{"formula": "FeNiPt2", "sg": "P4/mmm", "xc": "PET-OMat-S (machine-learned potential)", "remark": "doubtful: the cell and its end members may not have kept one structure", "energy relative to the composition-weighted average of FeNi3 and FePt3 in their Pm-3m forms [meV/atom]": -44.78}
{"formula": "PtNi2Fe", "sg": "P4/mmm", "xc": "BLYP", "remark": "doubtful: it includes the strain energy of another functional's geometry", "energy relative to the composition-weighted average of FeNi3 and FePt3 in their Pm-3m forms [meV/atom]": -43.92}